Calculated properties

According to derived from G₀W₀@r2SCAN, trigonal Al2TeO6 (P-31m) has a calculated G₀W₀ quasiparticle band gap of 4.64 eV.